First-principles data

Within DD-PBE0 on HSE06 geometries, Ru replacing Ga in wurtzite GaN (P6<sub>3</sub>mc) (charge +2, spin 1/2, about Cs symmetry, nucleus: Ga with 4 N at 1.92 to 2.07 Å, 3.19 Å from the atom with the most spin) is found to have a ⁶⁹Ga quadrupole coupling constant of 38.6 MHz and a Voronoi atomic spin population ρ of 0.013 electrons.